LaRhSi2 (No. 63), +2% uniaxial strain along [010], other dimensions held / r2SCAN-L / average DOS within approximately ±0.2 eV of the Fermi level: 0.536 states/eV per atom